crystal	symmetry	functional	result
Pd3Pt2Au	P4/mmm	r²SCAN with spin–orbit coupling	orbital moments (spins along c, Pt) 0.092 μB; orbital moments (spins along a, Pt) 0.138 μB; orbital moments (spins along a, Au) 0.008 μB
HfFe₄P₂ (hafnium iron phosphide)	P4₂/mnm	r²SCAN with spin–orbit coupling	orbital moments (spins along c, Hf) -0.026 μB; orbital moments (spins along c, Fe) 0.072 μB; orbital moments (spins along a, Hf) -0.012 μB; orbital moments (spins along a, Fe) 0.061 μB
CrPd₂Ag intermetallic	P4/mmm	r²SCAN with spin–orbit coupling	orbital moments (spins along c, Cr) 0.000 μB; orbital moments (spins along a, Cr) 0.003 μB
Mn₂Pd₉Cu intermetallic	P4/mmm	r²SCAN with spin–orbit coupling	orbital moments (spins along c, Mn) 0.013 μB; orbital moments (spins along a, Mn) 0.014 μB
Rb₄Fe₂O₅ (rubidium iron oxide)	C2/c	r²SCAN with spin–orbit coupling	orbital moments (spins along [−0.93 0 1], Fe) 0.017 μB; orbital moments (spins along [1 0 0.93], Fe) 0.017 μB
ScFe₂Pt₉ intermetallic	P4/mmm	r²SCAN with spin–orbit coupling	orbital moments (spins along c, Fe) 0.059 μB; orbital moments (spins along a, Fe) 0.049 μB
LaCoRhSn₂ intermetallic	P4/nmm	r²SCAN with spin–orbit coupling	orbital moments (spins along [1 −1 0], Co) 0.104 μB
Ni₆Pt intermetallic	C2/m	r²SCAN with spin–orbit coupling	orbital moments (spins along [0.27 0 1], Pt) 0.078 μB; orbital moments (spins along [4 0 −1], Pt) 0.075 μB
NbVCo intermetallic	Imma	r²SCAN with spin–orbit coupling	orbital moments (spins along c, Co) 0.048 μB
YMnAl₅ intermetallic	P4/mmm	r²SCAN with spin–orbit coupling	orbital moments (spins along c, Mn) 0.021 μB; orbital moments (spins along a, Mn) 0.020 μB
FeSc(AsO₄)₂	I-4m2	r²SCAN with spin–orbit coupling	orbital moments (spins along [110], Fe) 0.016 μB; orbital moments (spins along c, Fe) 0.016 μB
Fe2Rh3Pd	P4/mmm	r²SCAN with spin–orbit coupling	orbital moments (spins along c, Fe) 0.059 μB; orbital moments (spins along a, Fe) 0.057 μB
MnNi₂ intermetallic	I4₁/amd	r²SCAN with spin–orbit coupling	orbital moments (spins along c, Mn) 0.013 μB; orbital moments (spins along a, Mn) 0.013 μB
PbPdIrO6	P-31c	r²SCAN with spin–orbit coupling	orbital moments (spins along c, Ir) -0.011 μB; orbital moments (spins along c, O) 0.014 μB; orbital moments (spins along [1 −1 0], Ir) 0.044 μB; orbital moments (spins along [1 −1 0], O) 0.011 μB
YZr₄Co₅ intermetallic	P4/mmm	r²SCAN with spin–orbit coupling	orbital moments (spins along c, Y) -0.008 μB; orbital moments (spins along a, Y) -0.008 μB
MnZnSb (manganese zinc antimonide)	P2₁/m	r²SCAN with spin–orbit coupling	orbital moments (spins along [−0.09 0 1], Mn) 0.033 μB; orbital moments (spins along b, Mn) 0.026 μB